- clean InN(0001)-2×2 with In adatoms, neutral Ga atom on In's site, 1.30 nm² cell: r²SCAN+rVV10 mean length of the Ga atom's bonds to the host (in the top atomic layer (a site that bears an adatom)) 1.90 Å, mean length of the Ga atom's bonds to the host (in the fifth atomic layer) 1.98 Å
- adsorbate-free Si(001)-(2×1) strained biaxially by +1.5% in the surface plane, reaction Ga (adatom) + Si (top layer) → Ga (top layer) + Si (adatom) (incorporation of an adatom), 2.44 nm² cell: r²SCAN+rVV10 mean adatom–host bond distance for gallium 2.60 angstrom, average Ga–host bond length for Ga in the top layer 2.39 angstrom